Computed values

## GaSe doped to 10^18 cm⁻³ with zinc, grown at 850 °C in 10^−2 bar of hydrogen with the anion chemical potential a fraction 1 of the way from the anion-poor to the anion-rich limit, and subsequently annealed at 500 °C
VASP (PBEsol with hybrid band edges) results
log10 of the hole concentration in cm⁻³: 15.72
common logarithm of the compensating charge per cubic centimetre: 17.33
supersaturation in energy terms: 0.0408 eV

## 900 °C-grown Ge with 10^20.44/cm³ Ga doping and 10^20/cm³ Sn co-doping
Our DFT code (r2SCAN) results
log10 of the hole concentration in cm⁻³: 20.44
acceptor transition level relative to the VBM: 0.00847 eV